DFT (r2SCAN) gives MnIr8 in I4/mmm an E_f of -0.10 eV/atom.